{"compound": "In2Ga4As3Sb3", "space_group": "P31m", "system": "Pb substituting for In, 1 in 6", "method": "HSE06 hybrid DFT", "remark": "doubtful", "substitution energy [eV]": 1.34}
{"compound": "rhombohedral B4P2AsSb(11-20)", "space_group": "R3m, no. 160", "system": "slab thickness = 6.7 Å", "method": "r2SCAN meta-GGA", "ionization energy [eV]": 5.35}
{"compound": "monoclinic RuCo2PtAl4", "space_group": "C2/m, no. 12", "method": "MS-PBEl", "density of states within about 0.4 eV of the Fermi level [states/eV per atom]": 0.325}
{"compound": "cubic tin telluride", "system": "point defect W_Sn, 1 out of 16", "method": "WC", "remark": "doubtful: the moment doesn't fit the electron count, so bands are partly filled on this k-mesh", "net spin moment of the cell [μB]": 3.037, "largest spin moment on one atom [μB]": 2.769}
{"compound": "tetragonal RhGa4Al", "space_group": "I4/mcm, no. 140", "system": "point defect Si_Al, 1 out of 4", "method": "DFT (PBEsol)", "substitution energy [eV]": 0.35}
{"compound": "RuCo2CuAl4", "space_group": "P4/mmm", "system": "neutral Co vacancy (site 1 of 2), 32-atom cell, from the pure elements", "method": "optB88-vdW", "remark": "doubtful: it includes the strain energy of another functional's geometry", "formation energy [eV]": 0.99}
{"compound": "tetragonal Nb5Te4", "space_group": "I4/m, no. 87", "system": "point defect Cd_Nb (12-fold site), 1 out of 15", "method": "optB88-vdW", "density of states within about 0.4 eV of the Fermi level [states/eV per atom]": 0.693}
{"compound": "tetragonal Ga4NP2As", "space_group": "P-4m2, no. 115", "method": "HISS", "computed widest gap near the Fermi level [eV]": 1.431, "computed gap between filled and empty levels [eV]": 1.431}